Formula; Space group; System; Method; Surface energy per unit area [J m-2]
Zr2BeB3; R-3; (4-2-23) surface; r²SCAN; 2.75
Pb2GaCu (001); #140; -; r²SCAN; 0.25
Ga3NaGe (102); #123; -; r²SCAN; 0.52
ZnSc3C (100); #221; -; r²SCAN; 1.26
Al2InScO6 (211); #26; -; r²SCAN; 1.61
Ga3Cu3Te4Se2 (11-1); #5; -; r2SCAN+rVV10; 0.50
Fe2MnSi3 (131); #65; -; r²SCAN; 1.50
AuYS2 (01-12); #166; -; r²SCAN; 0.43
TiHf2O6 (101); #14; -; r²SCAN; 1.35
Nb2InS4 (0001); #166; -; r2SCAN+rVV10; 0.22
BiPO4; I41/amd; (310) surface; r²SCAN; 0.58
YCaSi2Te6 (010); #4; -; r2SCAN+rVV10; 0.38
Al6Na8HSi6O26Br (110); #1; -; r²SCAN; 1.18
BiYO (100); #129; -; r²SCAN; 0.50
ZrSn2; P6222; (22-43) surface; r²SCAN; 1.19
PdY2Se (010); #63; -; r²SCAN; 0.53